First-principles data

Ba2Ag6SnPb in Amm2 was studied in SevenNet-0 (machine-learned potential) (remark: doubtful: the cell and its end members may not have kept one structure), where its mixing energy relative to BaAg3Sn and BaAg3Pb in the I4mm structure equals -5.781 meV per atom.